D019 Ti3In in P63/mmc, Zn substituting for In, 1 in 6
functional: PET-OMat-S (machine-learned potential)
ΔE_sub: 0.25 eV

SnVS4 in No. 13
functional: rVV10
lowest zone-center optical phonon frequency (negative if imaginary): -41.64 cm^-1